[DFT (PBEsol)] BO2N, 2D sheet: softest optical mode frequency at q = 0 (negative if unstable) = 207.1 1/cm
[GFN1-xTB (tight binding)] tetragonal Ni3Co2Si10 in I4/mmm, tetragonal: softest optical mode frequency at q = 0 (negative if unstable) = -62.42 1/cm
[MACE-MPA-0 (machine-learned potential)] trigonal Sc2LuLaO6 in P-3m1, trigonal: softest optical mode frequency at q = 0 (negative if unstable) = 66.92 1/cm
[PET-MAD-S 1.6+D3(BJ) (machine-learned potential)] trigonal AlGaAs2 in P3m1, trigonal: softest optical mode frequency at q = 0 (negative if unstable) = 69.20 1/cm
[r2SCAN meta-GGA] rock-salt strontium monosulfide, +3% uniaxial strain along [001], other dimensions held: softest optical mode frequency at q = 0 (negative if unstable) = 143.3 1/cm
[DFT (PBE)] MgSc2C2 in P-6m2, +1% biaxial strain in the (0001) plane, other dimensions held: softest optical mode frequency at q = 0 (negative if unstable) = 98.73 1/cm
[DFT-LDA] orthorhombic SiGe in Pmma, orthorhombic, +3% biaxial strain in the (010) plane, other dimensions held: softest optical mode frequency at q = 0 (negative if unstable) = 108.9 1/cm
[PET-MAD-S 1.6 (machine-learned potential)] hexagonal ZnMgNa2 in P63/mmc, hexagonal, on the lattice of Na2MgCd: softest optical mode frequency at q = 0 (negative if unstable) = 49.33 1/cm
[PET-OMat-S (machine-learned potential)] monoclinic Hg3MgS4 in Pm, monoclinic: softest optical mode frequency at q = 0 (negative if unstable) = 25.81 1/cm
[DFT (PBEsol)] rhombohedral InHg in R-3m, rhombohedral: softest optical mode frequency at q = 0 (negative if unstable) = 64.15 1/cm
[r2SCAN meta-GGA] hexagonal AlInZn2O5 in P63/mmc, hexagonal, +2% biaxial strain in the (0001) plane: softest optical mode frequency at q = 0 (negative if unstable) = 42.50 1/cm, ε_∞ (isotropic average) = 3.833, long-wavelength index of refraction (isotropic average) = 1.958, birefringence (n_e − n_o) = -0.046
[PET-MAD-S 1.6 (machine-learned potential)] tetragonal ZnHg4Se5 in I-4m2, tetragonal: softest optical mode frequency at q = 0 (negative if unstable) = 18.95 1/cm